When an O atom (bonded to 2 Ga and 1 Zn; 3.26 Å from the defect) at an O vacancy (charge 0; the missing O was bonded to 1 In and 2 Zn; nearest metals Zn at 1.9 Å, In at 1.9 Å, Zn at 2.3 Å, Ga at 2.8 Å and Ga at 3.0 Å) in amorphous InGaZnO4 (a-InGaZnO4) is calculated with r²SCAN (remark: such values missed their lab check; a learned potential made the glass), the quadrupole coupling C_Q of ¹⁷O is 6.23 MHz and the field-gradient asymmetry η is 0.16.